1. AsOF (P21, monoclinic): rVV10 mean atomic volume 16.3 Å³/atom
2. Nb2Co3Si Laves phase: HSE12s mean atomic volume 12.3 Å³/atom